Calculated properties

At the PBEsol on HSE06 geometries level, interstitial F neighboring interstitial O in Si (charge 0, spin 1/2, about Cs symmetry, nucleus: Si with 4 Si at 2.33 to 2.36 Å, 5.45 Å from the atom with the most spin) (remark: this charge is never the stable one; the isotropic part lacks core polarization) shows an isotropic ²⁹Si hyperfine coupling a of -22.4 MHz and an axial ²⁹Si hyperfine coupling b (A∥ = a + 2b) of -0.48 MHz.

At the r2SCAN on HSE06 geometries level, a missing Si atom in sinoite (Si2N2O) (charge -1, spin 1/2, about C1 symmetry, nucleus: O with 2 Si at 1.63 to 1.81 Å, 3.05 Å from the atom with the most spin) (remark: this charge is never the stable one; in a test radical the isotropic part was over 25% off the all-electron value) shows an isotropic ¹⁷O hyperfine coupling a of -8.74 MHz and an axial ¹⁷O hyperfine coupling b (A∥ = a + 2b) of -2.83 MHz.

At the HSE06 level, substrate-free 1L 2H-WS2 with one Sc adatom shows a most stable charge with Fermi level in mid gap of 1 e, a highest stable charge of 2 e and a lowest stable charge of 0.00 e.

According to ωB97M-V/C-PCM//B3LYP-D4 with no outer waters, the aqueous equilibrium [Cu(H2O)6]²⁺ + C2H4NO2⁻ ⇌ [Cu(C2H4NO2)(H2O)3]⁺ + 3 H2O (ligand, in any protonation state: acetohydroxamate) (remark: the same calculation in ωB97M-V/SMD missed its lab check) has a log10 of the binding constant at 25 °C of 27.6.

According to HSE06 ΔSCF on r2SCAN geometries, Al on Ga's site next to interstitial H in InGaZnO4 (space group P2/m) (Ga and Zn ordered in rows, charge +1, atom: Al with 5 O at 1.80 to 2.02 Å, part of the defect) (remark: such values missed their lab check, which had only other elements) has a core-level Al 2p binding-energy shift (relative to Al on Ga's site at charge 0) of 0.67 eV.

According to transition-state theory on optB88-vdW//r2SCAN+rVV10, the reaction [C5H4N]* + Hf(OtBu)4 → OtBu* + [C5H4N]Hf(OtBu)3* (Hf(OtBu)4 = tetrakis(tert-butoxo)hafnium) at a full inhibitor layer of pyridine (bound by pyridine → C5H4N* + ½ H2; 4.7 per nm²) on bare Cu(111) (1.48 nm² cell, gas at 10 Pa) (remark: not checked against measurements; a surface atom is drawn up, over an unknown barrier; from a constrained structure, not a true saddle; with estimated vibrations) has a log10 of the rate constant of the reaction from the adsorbed state in s⁻¹ (250 °C) of -29.8.

According to r2SCAN-D4//ωB97X-D3(BJ), the gas-phase ion-pair formation e⁻ + ZnEt(nPr) → ZnEt⁻ + nPr⁺ (rearranged) + e⁻ (remark: not checked against measurements) has a thermochemical threshold energy at 0 K of 9.18 eV.

At the HSE06 at r2SCAN's lattice level, interstitial C in monoclinic ZrO2 (space group P21/c) (charge +2, C1 symmetry, local vibrational mode: the highest of 3) (remark: its lab check passed, but had no case like this) shows a harmonic wavenumber of 1333 cm-1.

At the transition-state theory on optB88-vdW//r2SCAN+rVV10 level, the reaction [C4H12NSi]* + Mo(PhEt)2 → [C4H12NSi]Mo(PhEt)* + PhEt (Mo(PhEt)2 = bis(ethylbenzene)molybdenum) at a full inhibitor layer of bis(dimethylamino)dimethylsilane (bound by SiMe2(NMe2)2 + H* → SiC4H12N* + C2H7N; 2.1 per nm²), less one molecule per cell, on amorphous SiO2 with 4.1 OH/nm² (1.45 nm² cell, gas at 10 Pa) (remark: not checked against measurements; a lower path may exist; from a constrained structure, not a true saddle; one patch of a glass that a learned potential made; the reference layer relaxed to a lower form; the slab has a lower form; with estimated vibrations) shows a log10 of the rate constant of the reaction from the adsorbed state in s⁻¹ (250 °C) of -11.6.

According to RPBE//rev-vdW-DF2, CH2CH(a) → CH2C(a) + H(a) on the Rh(111) facet (remark: not checked against measurements) has a reaction energy (each species adsorbed separately) of -0.45 eV.

At the B2GP-PLYP-D3(BJ)//ωB97X-D3(BJ) level, dissociative ionization of gaseous Ir(OH)3 to Ir(OH)2⁺ + OH + 2e⁻ by electron impact (remark: not checked against measurements; includes a large, rough spin-orbit shift) shows a thermochemical threshold energy at 0 K of 11.72 eV.

At the r2SCAN level, interstitial W in 4H-SiC (space group P63mc) (4H polytype, charge +2) shows a Bader charge of C (one atom 2.1 Å from the defect's centre) of -2.32 e, a Bader charge of C (one atom 2.2 Å from the defect's centre, the lower in value of 2 sorts there) of -2.57 e, a Bader charge of C (one atom 2.2 Å from the defect's centre, the higher in value of 2 sorts there) of -2.50 e, a Bader charge of Si (one atom 2.2 Å from the defect's centre) of 2.50 e, a Bader charge of Si (mean over 2 atoms 2.3 Å from the defect's centre) of 2.59 e and a Bader charge of C (mean over 2 atoms 2.3 Å from the defect's centre) of -2.58 e.